Computed values

Within PET-OMat-S (machine-learned potential), InGaAl4N6 (P3m1) (-0.75% biaxial strain in the (0001) plane) is found to have a cell volume per atom of 11.5 A^3/atom.
Within optB86b-vdW+U, rhombohedral barium titanate (+0.8% biaxial strain in the (0001) plane) (remark: doubtful) is found to have an energy difference ΔE with respect to the unstrained lattice of 1.673 meV/atom and a mean in-plane stress (negative in compression) of 2.840 GPa.
Within PW91, 2H-silicon carbide (started as wurtzite) (remark: doubtful: it includes the strain energy of another functional's geometry) is found to have a total energy with respect to the P3m1 structure of 3.56 meV/atom.
Within DFT-PBEsol, CV2 (P-3m1) is found to have a Debye temperature derived from elastic moduli of 596.9 K. When VC0.5 (alloy, orthorhombic, Pbcn) is measured, the Debye temperature is 490 K (calorimetric).
CdMnTe₂ (#12) was studied in DFT (LDA), where its magnetization M equals 0.00 μB per atom.
Within LAK, Zr3Si3N8 (R-3m) is found to have a density of states N(E) averaged over approximately EF ± 0.4 eV of 0.037 states/eV per atom.
Within PET-OMat-S+D3(BJ) (machine-learned potential), InGaTe2 (P-6m2) is found to have a cell volume per atom of 32.5 A^3/atom.
Within DFT-PBE, Y3TlZnP4 (P-43m) (-0.8% uniaxial strain along [111]) is found to have a calculated minimum direct energy gap of 1.808 eV.
Within DFT-r2SCAN, Nb₂CuAl (#47) (+1% biaxial strain in the (001) plane) is found to have a first-shell Cu bond distance (max.) of 2.863 Å and a (001) out-of-plane strain of -0.895 %.
ordered K₀.₅Li₀.₅Ta₀.₅Nb₀.₅O₃ (#146) was studied in DFT-r2SCAN, where its formation energy from the elements equals -2.80 eV atom⁻¹.
Cr3Si-type Nb₃Pt (+3% biaxial strain in the (111) plane) was studied in DFT-r2SCAN, where its calculated Eg equals 0.00 eV. When unstrained Nb3Pt (A15, Pm-3n) is measured, the band gap is 0 eV (a metal, no gap).
TaMo₇ (#12) (at 4 GPa) was studied in PET-OMAD-S (machine-learned potential), where its cell volume per atom equals 15.3 A^3/atom.